First-principles data

Co(PF<sub>2</sub>)(PF<sub>3</sub>) on Al/Co-terminated CoAl(110) by rev-vdW-DF2 (remark: some starts fell apart, so it may be short-lived) -> shortest bond from adsorbate Co to surface Co 2.22 Å, shortest bond from adsorbate Co to surface Al 2.48 Å, shortest bond from adsorbate P to surface Co 2.10 Å, longest Co-P bond length within the adsorbate 2.05 Å, longest F-P bond length within the adsorbate 1.61 Å
solid Al(C2H6Te)Br3 (C2H6Te has SMILES C[Te]C), molecular crystal, space group Pbcm, 4 formula units per primitive cell by rev-vdW-DF2 (remark: this method missed its lab check on differences between like compounds; probably too high, as the crystal has no thermal expansion or disorder) -> sublimation entropy at 298 K and 1 bar 215 J/(mol K)
NiAs-type lanthanum monoiodide, after r2SCAN structural relaxation by DFT-HSE06 (remark: the structure isn't fully relaxed; without dispersion, so weakly bound layers or chains may lie too far apart) -> product ρλ of resistivity and mean free path (constant mean free path, along a) 35.0 ×10⁻¹⁶ Ω m², product ρλ of resistivity and mean free path (constant mean free path, along c) 78.6 ×10⁻¹⁶ Ω m², product ρλ of resistivity and mean free path (constant mean free path, from the conductivity's mean over directions) 42.9 ×10⁻¹⁶ Ω m²
hydroxylated α-cristobalite SiO<sub>2</sub>(101) with 4.9 single silanols per nm², reaction O-H* + InMe3 → O-InMe2* + CH4 (first ligand exchange), 1.63 nm² supercell by r2SCAN+rVV10 (remark: not checked against measurements) -> adsorption energy before reaction (negative if bound) -0.87 eV, reaction energy (from the separated reactants to the separated products) -1.93 eV, reaction energy (from the separated reactants to the adsorbed products, before desorption) -2.10 eV, desorption energy of the gaseous product 0.17 eV
cyclo[CH<sub>2</sub>CH<sub>2</sub>CH<sub>2</sub>CH<sub>2</sub>CH<sub>2</sub>CH<sub>2</sub>]_ads → cyclo[CH<sub>2</sub>CH<sub>2</sub>CH<sub>2</sub>CH<sub>2</sub>CH<sub>2</sub>CH]_ads + H_ads at the molybdenum (110) surface by optB88-vdW//rev-vdW-DF2 (remark: not checked against measurements) -> reaction energy (each species adsorbed separately) -0.24 eV
amorphous In-Zn oxide (In:Zn = 1:3), Zn atom (bonded to 4 O at 1.95 to 2.08 Å), defect-free, quenched sample 2 by DFT-r2SCAN (remark: such values missed their lab check; a learned potential made the glass) -> quadrupole coupling C_Q of ⁶⁷Zn 15.5 MHz, field-gradient asymmetry η 0.80
La,Ce-codoped polar orthorhombic (Pca2_1) HfO<sub>2</sub> with La on 12.5% and Ce on 6.25% of the cation sites and compensating vacancies on 3.12% of the O sites, relaxed lattice parameters and positions (zero stress), one Hf<sub>26</sub>La<sub>4</sub>Ce<sub>2</sub>O<sub>62</sub> SQS, no configurational averaging by DFT-r2SCAN (remark: not checked against measurements; the polar phase is strongly distorted) -> lattice constant a 5.286 Å, lattice constant b 5.163 Å, lattice constant c 5.169 Å
fragmentation of adsorbed CHOH into CH and OH adspecies on Si-terminated TaSi<sub>2</sub>(10-12) by harmonic transition-state theory on r2SCAN+rVV10//rev-vdW-DF2 (remark: the same calculation in rev-vdW-DF2 missed its lab check on barriers) -> log10 of the backward rate constant in s⁻¹ (300 °C, per site at unit coverages) -8.7
Nb(110) at a terrace loading of 3.3 Cl/nm², etch step *NbCl3 + *Cl → NbCl4(g) (the Nb is an adatom, and takes Cl from the terrace), 1.23 nm² supercell by RPBE//r2SCAN+rVV10 (remark: not checked against measurements) -> reaction energy (to the adsorbed products, before desorption) 0.19 eV
gas-phase GaH<sub>2</sub>I fragmenting into GaH<sub>2</sub> and atomic iodine by ωB97M-V//ωB97X-D3(BJ) (remark: not checked against measurements) -> bond dissociation energy at 0 K 3.19 eV
rutile tin dioxide (#136), Zr<sub>Sn</sub> defect, charge state q = 0 by r2SCAN + T-matrix (remark: not checked against measurements) -> resonant phonon-scattering frequency 2.8 THz
a-InGaZnO (In:Ga:Zn = 1:2:1), H atom (neighbours Ga at 1.66 Å (which has 3 O), In at 1.93 Å (4 O); nearest O at 2.51 and 2.70 Å) at an O vacancy holding one H (charge +1; as H on metal; the missing O was bonded to 1 In, 1 Ga and 1 Zn; nearest metals Ga at 1.8 Å, In at 2.1 Å, Zn at 2.5 Å, Ga at 2.8 Å and Zn at 3.4 Å) by LAK on r2SCAN geometries (remark: such values missed their lab check, which had only other elements; a learned potential made the glass) -> quadrupole coupling C_Q of ²H 0.060 MHz, field-gradient asymmetry η 0.40
aqueous Ge-Si oxidation by CH3CO3H (SiGe cluster model: GeH(SiH<sub>3</sub>)F-SiH<sub>3</sub>), 1 M etchant, +3 explicit H2O, multi-step oxidation by ωB97M-V/SMD//B3LYP-D4 (remark: this method missed its lab check; ωB97M-V's barriers for Ge and SiGe are far above those from measured etch rates) -> gas-phase electronic part of the Gibbs energy barrier at 25 °C 21.7 kJ/mol, continuum solvation part of the Gibbs energy barrier at 25 °C 9.1 kJ/mol, zero-point part of the Gibbs energy barrier at 25 °C 2.2 kJ/mol, thermal enthalpy part of the Gibbs energy barrier at 25 °C -1.7 kJ/mol, entropic (-TΔS) part of the Gibbs energy barrier at 25 °C 57.4 kJ/mol
θ-Al2O3 (C2/m), Ge migration by the vacancy mechanism, path: the lowest for long-range travel along one line, on Al's site, paired with a vacancy of Al, charge -2 by DFT-HSE06 (remark: not checked against measurements) -> lowest principal value of the saddle's elastic dipole less the ground state's orientation average (positive if it expands the crystal) -8.2 eV, middle principal value of the saddle's elastic dipole less the ground state's orientation average (positive if it expands the crystal) -5.1 eV, highest principal value of the saddle's elastic dipole less the ground state's orientation average (positive if it expands the crystal) 7.4 eV
4H-silicon carbide, nearest-neighbor O<sub>C</sub>–V<sub>Si</sub> pair, ground-state configuration in each charge state by DFT-HSE06 (remark: not checked against measurements) -> lowest principal value of the elastic dipole (positive if it expands the crystal) (charge 0) -5.3 eV, middle principal value of the elastic dipole (positive if it expands the crystal) (charge 0) -3.9 eV, highest principal value of the elastic dipole (positive if it expands the crystal) (charge 0) 6.0 eV
isolated Rh atom on defective free-standing ML 1T-PtS<sub>2</sub> (one V_S, upper S sublayer), adatom arriving from the upper side, at its relaxed position by r2SCAN+rVV10 -> Bader charge of Rh 0.31 e, Hirshfeld moment of Rh 1.01 μB, net spin moment 1 μB, shortest Rh-Pt distance 2.51 Å